Compound & Case & Theory & ⁹¹Zr nuclear quadrupole coupling constant (NQCC) [MHz] & EFG asymmetry (V$_{xx}$ − V$_{yy}$)/V$_{zz}$ & net spin within the atom's Voronoi cell [electrons] & N$_{s}$↑ − N$_{s}$↓ in the atom's PAW sphere [electrons] & PAW-sphere p spin population of the atom [electrons] & d contribution to the site's PAW-sphere spin magnetisation [electrons] \\
\hline
m-zirconium(IV) oxide & N interstitial (N$_{\mathrm{i}}$), charge +2, spin 1/2, about C1 symmetry, nucleus: Zr with 7 O at 2.03 to 2.28 Å, 2.96 Å from the atom with the most spin & DFT-HSE06 & -28.2 & 0.59 & 0.007 & 0.002 & 0.001 & 0.004 \\